First-principles data

Pd₂Te₃ in R-3m / hybrid DFT (HSE06) / computed electronic band gap: 0.00 eV